At the DFT-PBEsol level, Y6Rh5Ga (#71) shows a volume of 20 Å³ per atom.
According to r²SCAN-L, a (010)-oriented FeCo5Al6 surface (#65) (18.0 Å film) has a workfunction of 4.8 eV.
At the DFT (LDA) level, an atomically thin sheet of Co2AsTe2 (#194) (4 layers) shows a workfunction of 4.8 eV.
According to DFT (LDA), a (010)-oriented hafnium germanate surface (#18) (10.0 Å film) (remark: doubtful: it includes the strain energy of another functional's geometry) has a surface energy σ of 1.5 J/m^2.
According to optB88-vdW, a (010)-oriented RuInO4 surface (#13) (11.4 Å film) (remark: not the ground state) has a DOS near E_F (about ±0.2 eV) of 0.679 states/eV per atom, a spin polarization near the Fermi level of 14.57 % and a highest spin moment of any atom of 1.241 Bohr magnetons.
According to DFT (LDA), BaSbAs2 (#12) has a DOS near E_F (about ±0.4 eV) of 0.151 states/eV per atom.
According to EAM (force field), Co2Ni3Cu2 (I4mm) has a bulk modulus of 152 GPa.
According to r²SCAN+D3(BJ), a neutral Al-on-Ir antisite defect (Al_{Ir}) in Ir2Cu3Al5 (#12) (30-atom cell, from the pure elements) has a formation energy E_f of 1.7 eV.
At the DFT-PBEsol level, a neutral Ta-on-Ti antisite defect (Ta_{Ti}) (next to 8 Al and 4 Ti) in Ti4TaAl5 (#10) (30-atom cell) shows a DOS near E_F (about ±0.4 eV) of 0.753 states/eV per atom.
At the HSE12s+SOC level, Ca2HgBr6 (#12) (remark: doubtful) shows a harmonic average of the effective mass of holes over crystal directions of 1.070 m_0.
At the DFT-r2SCAN level, a Sc atom occupying a vanadium lattice site (Sc_{V}) in 1T-vanadium disulfide (1 in 9) (remark: doubtful: it includes the strain energy of another functional's geometry) shows an energy of substitution of -1.4 eV.
At the DFT-PBEsol level, a neutral Cd vacancy (V_{Cd}) (next to 1 O) in Cd2OS (#156) (36-atom cell, from the pure elements) shows a formation energy E_f of 3.3 eV.